{"compound": "S1 Sr1", "system": "film, in (001) orientation,, thickness of about 15 Å, with substitution of the outermost Sr by Pb", "method": "PBEsol", "calculated band gap [eV]": 1.23}
{"compound": "ordered Al0.25In0.5Ga0.25P0.75Sb0.25", "space_group": "#6", "method": "LDA", "electron effective mass [electron masses]": 0.09}